Computed values

r2SCAN+rVV10 run on BiAm3 (P63/mmc) finished: magnetic polarization J = 2.15 T, spin polarization at the Fermi level = 72 %
r²SCAN run on PbPu(BO3)2 (R-3) finished: magnetic polarization J = 0.35 T